Computed values

delafossite PdCoO2(11-20) [#166], 5.7 Å film by PBE -> density of states within about 0.2 eV of the Fermi level 0.693 states/eV per atom
Ta2V(110) [#139], 9.0 Å film by PBEsol -> surface energy 2.6 J/m²
ZnSiN2 [R3m], (11-20) surface, 7.7 Å film by SevenNet-0 (machine-learned potential) -> surface energy 1.0 J/m²
MnCl3 [#153], two-dimensional crystal, 1 layer by LDA (remark: not the ground state) -> electron affinity 6.5 eV
WNbVMoO10 [#25] by PBEsol -> mean distance from Nb to its nearest neighbour 1.825 Å
ScGaAlN3 [#156] by PET-OMat-S (machine-learned potential) -> volume 10 Å³ per atom
Ga5As2Sb3 [R3m], (11-20) surface, 8.4 Å film by PBEsol -> mean distance to the nearest neighbour 2.545 Å, distance between the film's outermost nuclei 7.208 Å, shortest distance between two atoms 2.441 Å
β-Ga2O3(001), 22.3 Å film by HSE06 -> ionization energy 7.9 eV
MnCoPtNi(110) [#25], 4.3 Å film by PBEsol -> density of states within about 0.2 eV of the Fermi level 1.278 states/eV per atom, spin polarisation near the Fermi level -60.00 %, largest spin moment on one atom 3.646 μB
TiNbO4(010) [#65], 6.8 Å film by PBEsol -> density of states within about 0.2 eV of the Fermi level 0.679 states/eV per atom
Si [#166], neutral monovacancy, under +1% of biaxial strain in the (111) plane, 32-atom cell, from the pure elements by PBEsol -> formation energy 3.8 eV; vs observed: Si (Fd-3m): vacancy formation energy 3.6 eV (error 0.2 eV)
PbGeO4 [Pmn21], neutral Pb vacancy, 24-atom cell, from the pure elements by PET-OMat-S (machine-learned potential) -> formation energy 7.9 eV
In2SbBi, Ge on the Bi site (site 2 of 3) in a sheet, 1 in 6 by r2SCAN (remark: doubtful: it includes the strain energy of another functional's geometry) -> substitution energy 1.0 eV
WMoS3Se [#8], two-dimensional crystal, 1 layer by r2SCAN+D3(BJ) -> mean distance to the nearest neighbour 2.420 Å, height between the outermost atoms 3.268 Å, lattice constant a 3.206 Å, lattice constant b 5.546 Å
NaSrAs [P-62m], (10-10) surface, 6.7 Å film by PBEsol -> electron affinity 2.7 eV
WMoSi4(100) [#12], 11.8 Å film by optB88-vdW (remark: doubtful: it includes the strain energy of another functional's geometry) -> surface energy 2.4 J/m²